First-principles data

crystal & symmetry & system & method & specific surface energy [J m-2] \\
\hline
D019 Mn$_3$Sn(11-20) & - & - & r2SCAN & 1.23 \\
Nb2Ni3Ga & P63/mmc & (20-23) surface & r2SCAN & 2.42 \\